First-principles data

Sc2Mn3Al (R-3m), neutral Al vacancy, 24-atom cell, from the pure elements
functional: r2SCAN meta-GGA
defect formation enthalpy ΔHf: 3.00 eV

HfTiCr4 (F-43m), neutral Hf-on-Cr antisite, 24-atom cell, from the pure elements
functional: HSE06 hybrid DFT
remark: doubtful: it includes the strain energy of another functional's geometry
defect formation enthalpy ΔHf: 0.73 eV